First-principles data

According to r²SCAN shifted to the HSE06 gap, Al2(CN2)3 (space group R-3c, rhombohedral) has a n_∞ of 1.96, an electronic contribution to the dielectric constant of 3.85, a RI at 589 nm of 2.01, a static electronic birefringence of 0.737, a Δn(589 nm) of 0.796 and an Abbe's number of 31.
At the r2SCAN level, AuGaSb (space group P-1, triclinic) shows an average Bader charge of Au of -0.71 e, an average Bader charge of Ga of 0.48 e and an average Bader charge of Sb of 0.23 e.
At the r²SCAN+rVV10 shifted to the HSE06 gap level, LiInSnCl6 (space group P-31c) shows a n_∞ of 1.99, an electronic contribution to the dielectric constant of 3.94, a RI at 589 nm of 2.07, a static electronic birefringence of 0.001, a Δn(589 nm) of 0.001 and an Abbe's number of 16.
According to r²SCAN+rVV10, Ba2MgZrSe5 (space group Cmc2_1, orthorhombic) has a B_0 of 42 GPa.
According to r2SCAN, Ba2SrBiO6 (space group P2_1/c, monoclinic) has an avg. Bader vol. (Ba) of 24.6 Å^3, an avg. Bader vol. (Sr) of 16.0 Å^3, an avg. Bader vol. (Bi) of 12.3 Å^3 and an avg. Bader vol. (O) of 15.9 Å^3.
At the r²SCAN+rVV10 shifted to the HSE06 gap level, C11H12AgBrN2 (space group P-1, triclinic) shows a n_∞ of 1.84, an electronic contribution to the dielectric constant of 3.37, a RI at 589 nm of 1.89, a static electronic birefringence of 0.164, a Δn(589 nm) of 0.175 and an Abbe's number of 22.
At the r2SCAN level, Cu3Ga2 (space group C2/m) shows a g(E_F) of 0.26 per eV per atom.
According to r2SCAN, YCoGa6 (space group P4/mmm, tetragonal) has a g(E_F) of 0.32 per eV per atom.